First-principles data

Calculations on Zr2Pd3AlCl2 (I-4m2) (at 1.5 GPa) with LDA yield a calculated band gap of 0.00 eV.